Simulation summary

We ran RPBE//rev-vdW-DF2 on the reaction RhCp(CO)2* + O* → Rh(CO)2* + cyclo[CH(O)CHCHCHCH]* on Rh(111) precovered with 10.2 O per nm² (1.57 nm² cell) (remark: the barrier may be far too high, as the path may not begin at the reactant's lowest pose; the layer rearranges into a higher form than its reference, and a lower one may exist; the barrier may be too low, as DFT didn't follow the whole path; only an estimate, as no saddle converged) and found that its energy barrier measured from the isolated adsorbed reactants is 2.73 eV.
When a surface Hf atom (bonded to 6 O, and to N of the adsorbate; 3.2 Å below the adsorbate-free surface's top heavy atom) beside intact adsorbed BuNH2 on amorphous HfO2 with 6.7 OH per nm² (coverage 0.84 per nm²) is calculated with r2SCAN+rVV10 (remark: one small patch, and a learned potential made the glass), the shortest Hf–O bond is 2.02 Å, the longest Hf–O bond length is 2.27 Å and the bond length between surface Hf and adsorbate N is 2.44 Å.
We ran scalar-relativistic CCSD(T) on a single gas-phase pair of neutral C and Se atoms (energy: CM frame, scattering: classical, potential: repulsive part, state: lowest found) (remark: not checked against measurements) and found that its momentum-transfer cross section at 100 eV is 2.36 Å², its momentum-transfer cross section at 300 eV is 1.31 Å², its momentum-transfer cross section at 1000 eV is 0.594 Å² and its momentum-transfer cross section at 3000 eV is 0.250 Å².
When HfCl4 adsorbed on a full inhibitor layer of (dimethylamino)trimethylsilane (bound by SiMe3(NMe2) + H* → SiC3H9* + C2H7N; 2.7 per nm²), less one molecule per cell, on model native oxide of W: a-WO3, 4.1 OH nm⁻² (slab cell with a surface area of 1.46 nm²) is calculated with transition-state theory on HSE06-D3(BJ)//r2SCAN+rVV10 (remark: not checked against measurements; one patch of a glass that a learned potential made; with estimated vibrations), the activation energy for molecular desorption from the Arrhenius equation at 250 °C is 1.22 eV, the log10 of the molecular desorption rate constant in s⁻¹ at 150 °C is 3.1, the log10 of the molecular desorption rate constant in s⁻¹ at 250 °C is 5.9 and the log10 of the molecular desorption rate constant in s⁻¹ at 350 °C is 7.8.